Simulation summary

formula & space group & method & remark & top optical phonon [cm⁻¹] \\
\hline
orthorhombic Li₃Lu₂ScPt₃Pb₃ & No. 44 & PET-OMAD-S (machine-learned potential) & without LO-TO splitting & 334 \\
rhombohedral CsScTe₂ & No. 160 & PBEsol & without LO-TO splitting & 234 \\
cubic V₆AgNi & No. 200 & PBEsol & without LO-TO splitting & 300 \\
Ba2IrO3 & Immm & r2SCAN & without LO-TO splitting & 699 \\